Calculated properties

Task: estimate the a fit to the RPA's screening (on r2SCAN's bands) result for Ti2OsIr2Ge2 [F-43m, no. 216].
Answer: reciprocal screening length 1.48 Å⁻¹

Q: What does a fit to the RPA's screening (on r2SCAN's bands) give for Sr3Al2N4 [Pnna]?
A: The reciprocal screening length is 1.32 Å⁻¹.

Q: What does a fit to the RPA's screening (on r2SCAN's bands) give for ordered WTe0.5Se1.5 [P-6m2, no. 187]?
A: The reciprocal screening length is 1.32 Å⁻¹.

Task: estimate the a fit to the RPA's screening (on r2SCAN's bands) result for AgBiS2 [R-3m, no. 166].
Answer: reciprocal screening length 1.28 Å⁻¹

Task: estimate the a fit to the RPA's screening (on r2SCAN's bands) result for NbSeF9 [R3].
Answer: reciprocal screening length 1.33 Å⁻¹

Q: What does a fit to the RPA's screening (on r2SCAN's bands) give for defect chalcopyrite CdIn2Se4?
A: The reciprocal screening length is 1.18 Å⁻¹.

Task: estimate the a fit to the RPA's screening (on r2SCAN's bands) result for Li4Sr4Ga3AlN8 [P-1].
Answer: reciprocal screening length 1.32 Å⁻¹

Q: What does a fit to the RPA's screening (on r2SCAN's bands) give for ScSbSe3 [C2/c, no. 15]?
A: The reciprocal screening length is 1.18 Å⁻¹.